Task: estimate the r2SCAN with semicore states result for an O atom (bonded to 3 In and 1 Ga at 1.98 to 2.34 Å) in amorphous InGaZnO4 quenched at 3 K/ps (defect-free, quenched sample 5) (remark: such values missed their lab check; a learned potential made the glass).
Answer: ¹⁷O quadrupole coupling C_Q (eQV_zz/h) -2.74 MHz